AgPdO2 (Pmmm) (-1% biaxial strain parallel to (001)) was studied in PBEsol, where its mean density of states in a window of roughly ±0.2 eV centred on E_F equals 0.442 states/eV per atom, its Fermi velocity averaged over the Fermi surface equals 3.260 10⁵ m/s, its energy relative to the unstrained structure equals 1.241 meV per atom and its mean in-plane normal stress in the tension-positive convention equals -1.422 GPa.

Pt10RhIr (C2/m) (+1.5% biaxial strain parallel to (001)) was studied in PET-MAD-S 1.6 (machine-learned potential), where its cell volume per atom equals 15.3 Å3/atom.